non-crystalline HfO2 with 6.7 surface OH groups per square nanometer, reaction [C2H5S2]* + HfCl4 → Cl* + [C2H5S2]HfCl3 at a full inhibitor layer of 1,2-ethanedithiol (bound by ethanedithiol + OH* → C2H5S2* + H2O; 3.3 per nm²), cell footprint 1.19 nm² | rev-vdW-DF2//r2SCAN+rVV10 (remark: not checked against measurements; one patch of a glass that a learned potential made) | energy of the adsorbed products relative to the separated reactants: -1.03 eV
TiN(111), with a full layer of NH in the places of the next N, reaction Ru(tmm)(CO)3 → Ru(tmm)(CO)2* + CO (Ru(tmm)(CO)3 = tricarbonyl(trimethylenemethane)ruthenium), 0.93 nm² cell, gas at 10 Pa | transition-state theory on r2SCAN+rVV10 (remark: not checked against measurements; a product has no bond to the surface, and might desorb) | Ea,des of the gaseous product at 250 °C (Arrhenius): 0.12 eV | log10 of the pre-exponential factor for product desorption in s⁻¹ at 250 °C: 13.9 | common logarithm of k_des in s⁻¹ for the volatile product at 250 °C: 12.7
bare TiN(100) surface versus an amorphous HfO2 surface with 6.7 OH per nm², initial uptake of tetrakis(tert-butoxo)hafnium with no inhibitor, precursor supplied at 10 Pa | transition-state theory on optB88-vdW//r2SCAN+rVV10 (no better than guessing on published processes) (remark: r2SCAN+rVV10 missed its lab check on sticking probabilities; first steps on ideal surfaces, not a film's selectivity; one patch of a glass that a learned potential made; this approach missed its lab check on selectivity; uptake on TiN(100) may be too high) | log10 of the uptake rate on TiN(100) over that on HfO2 at 150 °C: 0.0 | log10 of the uptake rate on TiN(100) over that on HfO2 at 250 °C: 0.0 | log10 of the uptake rate on TiN(100) over that on HfO2 at 350 °C: 0.0
disordered RuO2 layer on Ru(0001), with 3.8 OH per nm² (a model of ruthenium's native oxide), carrying the product of O-H* + MoF6 → O-MoF5* + HF, reaction MoF5* + H2 → MoHF4* + HF, cell footprint 1.57 nm² | rev-vdW-DF2//r2SCAN+rVV10 (remark: not checked against measurements; its electronic state is in doubt; one patch of a glass that a learned potential made; the precursor's own reaction is doubtful) | activation barrier from the adsorbed state: 1.24 eV | transition-state level, with the zero of energy at the separated reactants: 1.12 eV
Si(100)-(2×1), with one NH2 and one H on each dimer, and every NH2 on the same side of the row, reaction N-H* + Hf(MeCp)2Me(OMe) → N-Hf(MeCp)2(OMe)* + CH4 (Hf(MeCp)2Me(OMe) = methoxo(methyl)bis(methylcyclopentadienyl)hafnium), 1.18 nm² cell, gas at 10 Pa | transition-state theory on r2SCAN+rVV10 (remark: not checked against measurements) | log10 of the pre-exponential factor for product desorption in s⁻¹ at 250 °C: 12.8 | common logarithm of k_des in s⁻¹ for the volatile product at 250 °C: 13.0
amorphous MoO3, OH coverage 4.1 nm⁻² (native MoOx model), H2 adsorbed on a full inhibitor layer of aniline (bound by aniline + OH* → C6H6N* + H2O; 2.7 per nm²), cell footprint 1.46 nm² | transition-state theory on r2SCAN+rVV10 (remark: this method missed its lab check on layers' densities and losses; one patch of a glass that a learned potential made) | log₁₀ of the Arrhenius prefactor for desorption of the intact molecule, in s⁻¹, at 250 °C: 12.1 | decadic logarithm of the molecular desorption rate constant in s⁻¹ at 150 °C: 12.4 | decadic logarithm of the molecular desorption rate constant in s⁻¹ at 250 °C: 12.3 | decadic logarithm of the molecular desorption rate constant in s⁻¹ at 350 °C: 12.3 | decadic logarithm of the molecular desorption rate constant in s⁻¹ at 450 °C: 12.2
clean Mo(110), reaction [C4H9S]* + Si(NCO)4 → NCO* + [C4H9S]Si(NCO)3 at a full inhibitor layer of butanethiol (bound by BuSH → C4H9S* + ½ H2; 5.9 per nm²), less one molecule per cell,, 1.54 nm² surface unit cell, gas-phase pressure of 10 Pa | transition-state theory on optB88-vdW//r2SCAN+rVV10 (remark: not checked against measurements; from a constrained structure, not a true saddle; the top may be a constrained point on the way into the layer; with estimated vibrations) | log k (base 10, k in s⁻¹) for the surface reaction from the adsorbed state at 250 °C: -5.3
hydroxylated monoclinic ZrO2(-111) with 4.5 bridging OH nm⁻², reaction Zr(NMe2)4 → Zr(NMe2)3* + NMe2* (Zr(NMe2)4 = tetrakis(dimethylamido)zirconium) at a full inhibitor layer of acetylacetone (enol) (bound by Hacac + OH* → C5H7O2* + H2O; 3.0 per nm²), 1.33 nm² surface unit cell, gas-phase pressure of 10 Pa | transition-state theory on HSE06-D3(BJ)//r2SCAN+rVV10 (remark: not checked against measurements; from a constrained structure, not a true saddle; the final products' energy is unknown; with estimated vibrations) | base-10 logarithm of the per-site net rate in s⁻¹ at 150 °C, assuming no competing reactions: -47.0 | base-10 logarithm of the per-site net rate in s⁻¹ at 250 °C, assuming no competing reactions: -39.6 | base-10 logarithm of the per-site net rate in s⁻¹ at 350 °C, assuming no competing reactions: -34.5
Cu2O(100) with 5.6 bridging OH per nm² (a model of copper's native oxide), carrying the product of O-H* + Ru(EtCp)(dmpd) → O-Ru(EtCp)* + Hdmpd, reaction Ru(EtCp)* + H2 → RuH* + EtCpH, cell footprint 1.43 nm² | optB88-vdW//r2SCAN+rVV10 (remark: not checked against measurements; the precursor's own reaction is doubtful) | energy of the adsorbed products relative to the separated reactants: 0.04 eV | overall energy change of reaction from isolated reactants to isolated products: 2.76 eV | E_des of the gaseous product: 2.72 eV
non-crystalline Al2O3 with 7.2 surface OH groups per square nanometer, reaction O-H* + MoCl5 → O-MoCl4* + HCl at a full inhibitor layer of octylphosphonic acid (bound by OctPO3H2 → OctPO3H2*; 4.5 per nm²), 1.11 nm² surface unit cell, gas-phase pressure of 10 Pa | transition-state theory on optB88-vdW//r2SCAN+rVV10 (remark: not checked against measurements; from a constrained structure, not a true saddle; one patch of a glass that a learned potential made; the final products' energy is unknown; the reference layer relaxed to a lower form; the slab has a lower form; with estimated vibrations) | base-10 logarithm of the per-site net rate in s⁻¹ at 250 °C, assuming no competing reactions: -47.4 | base-10 logarithm of the per-site net rate in s⁻¹ at 400 °C, assuming no competing reactions: -37.4 | base-10 logarithm of the per-site net rate in s⁻¹ at 550 °C, assuming no competing reactions: -31.0
(0001)-oriented Ru with a (2×2) superstructure of hcp-bound O (one O per four surface Ru atoms), reaction MoO2Cl2 → MoO2Cl* + Cl* at a full inhibitor layer of (dimethylamino)trimethylsilane (bound by SiMe3(NMe2) → SiC3H9* + C2H6N*; 1.1 per nm²), less one molecule per cell,, 1.76 nm² surface unit cell, gas-phase pressure of 10 Pa | transition-state theory on optB88-vdW//r2SCAN+rVV10 (remark: not checked against measurements; an upper limit; with estimated vibrations) | base-10 logarithm of the per-site net rate in s⁻¹ at 250 °C, assuming no competing reactions: 4.2 | base-10 logarithm of the per-site net rate in s⁻¹ at 400 °C, assuming no competing reactions: 4.2 | base-10 logarithm of the per-site net rate in s⁻¹ at 550 °C, assuming no competing reactions: 3.7
amorphous Si3N4 with 4.3 NH2 and 4.3 NH per nm², reaction N-[C6H12BO2]* + Ru(EtCp)2 → N-Ru(EtCp)* + [C6H12BO2]EtCp (Ru(EtCp)2 = bis(ethylcyclopentadienyl)ruthenium) at a full inhibitor layer of pinacolborane (bound by HBpin + H* → BC6H12O2* + H2; 1.7 per nm²), less one molecule per cell,, 1.16 nm² cell, gas at 10 Pa | transition-state theory on optB88-vdW//r2SCAN+rVV10 (remark: not checked against measurements; from a constrained structure, not a true saddle; its edge-sharing tetrahedra may be unusually reactive; one patch of a glass that a learned potential made; the final products' energy is unknown; the slab has a lower form; with estimated vibrations) | base-10 logarithm of the per-site net rate in s⁻¹ at 150 °C, assuming no competing reactions: -58.5 | base-10 logarithm of the per-site net rate in s⁻¹ at 250 °C, assuming no competing reactions: -45.8 | base-10 logarithm of the per-site net rate in s⁻¹ at 350 °C, assuming no competing reactions: -38.6
hydroxyl-covered wurtzite ZnO(0001) (bridging OH coverage 5.6 nm⁻²), reaction Ru(dmbd)(CO)3 → Ru(dmbd)(CO)2* + CO (Ru(dmbd)(CO)3 = tricarbonyl(2,3-dimethylbutadiene)ruthenium), cell footprint 1.08 nm² | optB88-vdW//r2SCAN+rVV10 (remark: r2SCAN+rVV10 missed its lab check on barriers; a lower, reacted state exists; the polar slab has an unscreened field) | activation barrier from the adsorbed state: 1.25 eV
clean W(110), reaction Ru(acac)3 → C15H20O6Ru* + H* (by C-H scission; Ru(acac)3 = tris(acetylacetonato)ruthenium), 1.48 nm² surface unit cell, gas-phase pressure of 10 Pa | transition-state theory on optB88-vdW//r2SCAN+rVV10 (remark: r2SCAN+rVV10 missed its lab check on sticking probabilities; a lower path may exist; crowded by its periodic images) | log kb (base 10, backward reaction, s⁻¹) at 250 °C: 4.5 | log10 of the reaction probability at 250 °C: 0.0
amorphous SiO2 with 4.1 OH per nm², reaction O-H* + RuO4 → O-RuO3(OH)* at a full inhibitor layer of (dimethylamino)dimethyl(octyl)silane (bound by SiMe2(nOct)(NMe2) + H* → SiC10H23* + C2H7N; 2.8 per nm²), less one molecule per cell,, 1.45 nm² cell, gas at 10 Pa | transition-state theory on optB88-vdW//r2SCAN+rVV10 (remark: not checked against measurements; an unconfirmed saddle; one patch of a glass that a learned potential made; the reference layer relaxed to a lower form; the slab has a lower form; with estimated vibrations) | log k (base 10, k in s⁻¹) for the surface reaction from the adsorbed state at 250 °C: -0.2
clean Pt(111), reaction [C2H3O2]* + HfCl4 → Cl* + [C2H3O2]HfCl3* at a full inhibitor layer of acetic acid (bound by AcOH → C2H3O2* + ½ H2; 7.2 per nm²), 1.67 nm² surface unit cell, gas-phase pressure of 10 Pa | transition-state theory on rev-vdW-DF2//r2SCAN+rVV10 (remark: not checked against measurements; an inhibitor lifts off the surface, over an unknown barrier; an unconfirmed saddle; includes a rearrangement of the surface; with estimated vibrations) | log kb (base 10, backward reaction, s⁻¹) at 250 °C: 2.3 | log10 of the forward turnover frequency in s⁻¹ at 250 °C, neglecting the reverse reaction: 3.1
bare Rh(111), inhibitor layer of butanethiol (bound by BuSH → C4H9S* + ½ H2), 0.99 nm² cell | rev-vdW-DF2//r2SCAN+rVV10 (remark: r2SCAN+rVV10 missed its lab check on layers' densities and losses; its electronic state is in doubt) | number of molecules per unit area at saturation (until sites run out or further molecules gain over 2.0 eV less than the first): 7.0 molecules per nm²
clean Cu(100), MoCl5 adsorbed on a full inhibitor layer of butanethiol (bound by BuSH → C4H9S* + ½ H2; 5.9 per nm²), less one molecule per cell,, cell footprint 1.01 nm² | rev-vdW-DF2//r2SCAN+rVV10 (remark: not checked against measurements; it binds more strongly between the inhibitors; the adsorbed precursor is ionized, so this holds only at about one per cell; the reference layer relaxed to a lower form) | E_ads of the molecule (negative = bound): -1.52 eV
bare WC(0001), ending in W, tricarbonyl(2,3-dimethylbutadiene)ruthenium adsorbed, 0.88 nm² cell | r2SCAN+rVV10 | supercell dipole moment change due to adsorption, positive when the positive end points to the vacuum: 0.62 e Å | ΔΦ: -1.29 eV | zero-point energy correction to the adsorption energy: -0.03 eV | harmonic adsorption entropy at 250 °C and 1 bar: -264 J/(mol K)
wurtzite-type CoO(0001) surface with a bridging OH coverage of 5.7 nm⁻² (model of the native oxide of Co), reaction O-H* + Ru(cymene)(chd) → O-Ru(chd)(cymene·H)* (Ru(cymene)(chd) = (1,3-cyclohexadiene)(p-cymene)ruthenium), cell footprint 1.40 nm² | optB88-vdW//r2SCAN+rVV10 (remark: r2SCAN+rVV10 missed its lab check on barriers; a lower path may exist; this method nearly closes the oxide's gap) | activation barrier from the adsorbed state: 1.64 eV | transition-state level, with the zero of energy at the separated reactants: 0.32 eV